First-principles data

Q: What does the study of a defect (r2SCAN, against HSE06's band edges) give for Ta_Mo in Cu2MoO4 (Fddd)?
A: The ΔE_f of the defect at midgap under optimal growth conditions for its formation is 1.16 eV.

Task: estimate the the study of a defect (r2SCAN+rVV10, against HSE06's band edges) result for Mn on Al's site in Al2GeTe (I-42d).
Answer: ΔE_f of the defect at midgap under optimal growth conditions for its formation 1.57 eV

Q: What does the study of a defect (r2SCAN, against HSE06's band edges) give for Si_Ge in CaGeO3 wollastonite (P-1)?
A: The ΔE_f of the defect at midgap under optimal growth conditions for its formation is -0.20 eV.

Q: What does the study of a defect (r2SCAN, against HSE06's band edges) give for Be_i in Sc3IrO6 (R-3)?
A: The ΔE_f of the defect at midgap under optimal growth conditions for its formation is 4.21 eV and the midgap interstitial formation energy E_form relative to the elemental phase is -0.32 eV.

Task: estimate the the study of a defect (r2SCAN, against HSE06's band edges) result for interstitial Pd in SrPdTeO6 (P312).
Answer: ΔE_f of the defect at midgap under optimal growth conditions for its formation 1.95 eV and midgap interstitial formation energy E_form relative to the elemental phase 1.54 eV

Q: What does the study of a defect (r2SCAN+rVV10, against HSE06's band edges) give for interstitial As in realgar (As4S4) (P21/c)?
A: The ΔE_f of the defect at midgap under optimal growth conditions for its formation is 1.39 eV and the midgap interstitial formation energy E_form relative to the elemental phase is 1.39 eV.

Task: estimate the the study of a defect (r2SCAN+rVV10, against HSE06's band edges, with one trapped carrier's self-interaction removed) result for C_i in MgHg2S3 (Imm2).
Answer: ΔE_f of the defect at midgap under optimal growth conditions for its formation 3.32 eV and midgap interstitial formation energy E_form relative to the elemental phase 3.32 eV

Task: estimate the the study of a defect (r2SCAN+rVV10, against HSE06's band edges) result for Pt_Al in GaAl3Sb4 (P-43m).
Answer: ΔE_f of the defect at midgap under optimal growth conditions for its formation 2.86 eV

Q: What does the study of a defect (r2SCAN, against HSE06's band edges) give for Na_i in BaSiO3 (R-3m)?
A: The ΔE_f of the defect at midgap under optimal growth conditions for its formation is 3.22 eV and the midgap interstitial formation energy E_form relative to the elemental phase is 2.53 eV.

Task: estimate the the study of a defect (r2SCAN, against HSE06's band edges) result for Mg_Cu in Sm3Cu3Sb4 (I-43d).
Answer: ΔE_f of the defect at midgap under optimal growth conditions for its formation 1.76 eV

Task: estimate the the study of a defect (r2SCAN, against HSE06's band edges) result for Be_Si in β-SiC.
Answer: ΔE_f of the defect at midgap under optimal growth conditions for its formation 3.41 eV

Q: What does the study of a defect (r2SCAN, against HSE06's band edges) give for interstitial Se in YAl2N3 (Cmc21)?
A: The ΔE_f of the defect at midgap under optimal growth conditions for its formation is 6.21 eV and the midgap interstitial formation energy E_form relative to the elemental phase is 4.41 eV.

Task: estimate the the study of a defect (r2SCAN, against HSE06's band edges) result for P_i in In3AlO6 (R-3).
Answer: ΔE_f of the defect at midgap under optimal growth conditions for its formation 1.85 eV and midgap interstitial formation energy E_form relative to the elemental phase 0.45 eV

Task: estimate the the study of a defect (r2SCAN, against HSE06's band edges) result for Na_Be in BeZnSi2As4 (I-4).
Answer: ΔE_f of the defect at midgap under optimal growth conditions for its formation 1.39 eV and formation energy of the defect on its preferred site (Fermi level at midgap, most favourable chemical potentials) 1.39 eV

Task: estimate the the study of a defect (r2SCAN+rVV10, against HSE06's band edges) result for V_Te in Bi2MgTe4 (R-3m).
Answer: ΔE_f of the defect at midgap under optimal growth conditions for its formation 1.47 eV

Q: What does the study of a defect (r2SCAN+rVV10, against HSE06's band edges) give for interstitial Al in Cu2In2Te3S (C2)?
A: The ΔE_f of the defect at midgap under optimal growth conditions for its formation is 3.30 eV and the midgap interstitial formation energy E_form relative to the elemental phase is 1.54 eV.

Q: What does the study of a defect (r2SCAN, against HSE06's band edges) give for S_i in Zn3Mo2O9 (P2_1/m)?
A: The ΔE_f of the defect at midgap under optimal growth conditions for its formation is 2.67 eV and the midgap interstitial formation energy E_form relative to the elemental phase is 2.12 eV.

Q: What does the study of a defect (r2SCAN+rVV10, against HSE06's band edges) give for H_i in LiCaSb (Pnma)?
A: The ΔE_f of the defect at midgap under optimal growth conditions for its formation is 0.96 eV.

Task: estimate the the study of a defect (r2SCAN, against HSE06's band edges) result for As_S in hexagonal Ga2S3.
Answer: ΔE_f of the defect at midgap under optimal growth conditions for its formation 1.04 eV

Q: What does the study of a defect (r2SCAN+rVV10, against HSE06's band edges) give for H_i in W(N3)6 (P-3)?
A: The ΔE_f of the defect at midgap under optimal growth conditions for its formation is 0.35 eV.

Q: What does the study of a defect (r2SCAN+rVV10, against HSE06's band edges) give for interstitial F in Mg2HgTe3 (Cc)?
A: The ΔE_f of the defect at midgap under optimal growth conditions for its formation is 0.86 eV and the midgap interstitial formation energy E_form relative to the elemental phase is -3.97 eV.

Q: What does the study of a defect (r2SCAN, against HSE06's band edges) give for Mg_Ti in Zn2TiO4 (P4_322)?
A: The ΔE_f of the defect at midgap under optimal growth conditions for its formation is 1.10 eV.

Task: estimate the the study of a defect (r2SCAN, against HSE06's band edges) result for Al_Ti in Ba7SrTi8O24 (I4mm).
Answer: ΔE_f of the defect at midgap under optimal growth conditions for its formation 0.29 eV

Q: What does the study of a defect (r2SCAN, against HSE06's band edges) give for F_i in Cd2OTe (I-42d)?
A: The ΔE_f of the defect at midgap under optimal growth conditions for its formation is 0.31 eV and the midgap interstitial formation energy E_form relative to the elemental phase is -3.06 eV.

Q: What does the study of a defect (r2SCAN, against HSE06's band edges, with one trapped carrier's self-interaction removed) give for Si_i in cubic AlP?
A: The ΔE_f of the defect at midgap under optimal growth conditions for its formation is 3.88 eV and the midgap interstitial formation energy E_form relative to the elemental phase is 3.88 eV.

Task: estimate the the study of a defect (r2SCAN, against HSE06's band edges) result for Li_i in Cu2MgSiS4 (Pmn2_1).
Answer: ΔE_f of the defect at midgap under optimal growth conditions for its formation 1.74 eV and midgap interstitial formation energy E_form relative to the elemental phase -0.23 eV

Task: estimate the the study of a defect (r2SCAN, against HSE06's band edges, with one trapped carrier's self-interaction removed) result for Ag_i in CdBe2Se3 (Fdd2).
Answer: ΔE_f of the defect at midgap under optimal growth conditions for its formation 2.33 eV and midgap interstitial formation energy E_form relative to the elemental phase 2.33 eV

Q: What does the study of a defect (r2SCAN, against HSE06's band edges) give for H_i in AgCuHgGeTe4 (I-4)?
A: The ΔE_f of the defect at midgap under optimal growth conditions for its formation is 1.40 eV.

Q: What does the study of a defect (r2SCAN, against HSE06's band edges) give for Cu_i in In2SnO5 (Pnma)?
A: The ΔE_f of the defect at midgap under optimal growth conditions for its formation is -0.30 eV and the midgap interstitial formation energy E_form relative to the elemental phase is -0.30 eV.

Task: estimate the the study of a defect (r2SCAN, against HSE06's band edges) result for Sb_Ge in Ca2Ge7O16 (P-4b2).
Answer: ΔE_f of the defect at midgap under optimal growth conditions for its formation 0.31 eV

Task: estimate the the study of a defect (r2SCAN+rVV10, against HSE06's band edges) result for Ni_In in zinc-blende InP.
Answer: ΔE_f of the defect at midgap under optimal growth conditions for its formation 1.89 eV

Q: What does the study of a defect (r2SCAN, against HSE06's band edges) give for Cr_Ge in Ag2CdGeS4 (Pna2_1)?
A: The ΔE_f of the defect at midgap under optimal growth conditions for its formation is 0.98 eV.